Task: estimate the RPBE result for Zr substituting for Ni at the Σ3 (111)[1-10] symmetric tilt grain boundary in CsCl-type NiAl (one solute atom per 0.57 nm²) (remark: not checked against measurements).
Answer: segregation energy at the most stable site, relative to a substitutional site in bulk NiAl (negative = favorable segregation) -0.80 eV

Q: What does RPBE give for Mn replacing Al at the coincidence interface of NiAl(110) with O-terminated α-quartz SiO2(0001) (solute coverage 1 atom per 1.74 nm², 15:8 coincidence cell, 30° rotation, SiO2 strained 2.9% and 0.8%) (remark: not checked against measurements; an idealized interface, with no sites tried inside the SiO2; the partner has distorted)?
A: The segregation energy at the most stable site, relative to a substitutional site in bulk NiAl (negative = favorable segregation) is -0.33 eV.

Task: estimate the r²SCAN+rVV10 result for S substituting for Al at the coincidence interface of NiAl(110) with two sheets of graphene (one solute in every 1.04 nm², 9:20 surface cells coincident, 30° twist, graphene lattice strained by 0.8% and -1.2%) (remark: not checked against measurements; an idealized interface, with no sites tried inside the graphene).
Answer: segregation energy at the most stable site, relative to a substitutional site in bulk NiAl (negative = favorable segregation) -2.03 eV